Calculated properties

Task: estimate the HSE06 on r²SCAN geometries result for an O atom (bonded to 1 In and 3 Zn; 2.56 Å from the defect) at an O vacancy holding one H (charge +1; as H on metal; the missing O was bonded to 1 In and 3 Zn; nearest metals In at 1.9 Å, Zn at 2.0 Å, Zn at 2.0 Å, Zn at 2.3 Å and Zn at 3.4 Å) in amorphous oxide of In and Zn in the atomic ratio 1:3 (remark: such values missed their lab check; a learned potential made the glass; includes a lasting rearrangement of the glass).
Answer: ¹⁷O C_Q -2.08 MHz

Task: estimate the r²SCAN with semicore states result for an O atom (bonded to 1 In, 1 Ga and 1 Zn at 1.92 to 2.08 Å) in amorphous InGaZnO4 generated with a cooling rate of 270 K/ps (pristine structure from quench run 2) (remark: such values missed their lab check; a learned potential made the glass).
Answer: ¹⁷O C_Q -4.41 MHz

Task: estimate the HSE06 on r²SCAN geometries result for an O atom (bonded to 4 In at 2.08 to 2.23 Å) in amorphous indium gallium zinc oxide with an atomic ratio of In:Ga:Zn = 3:1:2 (pristine structure from quench run 2) (remark: such values missed their lab check; a learned potential made the glass).
Answer: ¹⁷O C_Q 1.15 MHz

Q: What does HSE06 on r²SCAN geometries give for an O atom (bonded to 3 In and 1 Zn at 2.10 to 2.35 Å) in amorphous oxide of In and Zn in the atomic ratio 1:5 (pristine structure from quench run 1) (remark: such values missed their lab check; a learned potential made the glass)?
A: The ¹⁷O C_Q is 2.78 MHz.